Simulation summary

Within PBEsol on r2SCAN geometries, molybdenum interstitial in amorphous HfAl₂O₅ (q = +2, midgap Fermi level, mean over the most stable site in each supercell) (remark: not checked against measurements; a learned potential made the glass; the glass settled further in some cells) is found to have an E_sol (ref. bulk Mo) of 3.20 eV and a solution energy with a gas-phase Mo atom as reference of -3.92 eV. anatase TiO2 with 1 B for Ti and 1 Ta for Ti in 8 formula units (lowest arrangement found, stress-free) was studied in HSE06 on r2SCAN+rVV10 geometries (remark: the same calculation in r2SCAN+rVV10 missed its lab check; these methods wrongly put other TiO2 phases below rutile), where its relative phase energy E − E(rutile) equals -37.1 meV per formula unit.